According to LAK on r²SCAN geometries, an O atom (bonded to 1 In, 1 Ga and 1 Zn; 3.29 Å from the defect) at an O vacancy (charge +2; the missing O was bonded to 2 In, 1 Ga and 1 Zn; nearest metals In at 2.0 Å, Zn at 2.1 Å, Ga at 2.3 Å, In at 2.8 Å and In at 2.8 Å) in InGaZnO₄ quenched into the amorphous state at 3 K ps⁻¹ (remark: such values missed their lab check; a learned potential made the glass; includes a lasting rearrangement of the glass) has a ¹⁷O C_Q of 5.18 MHz.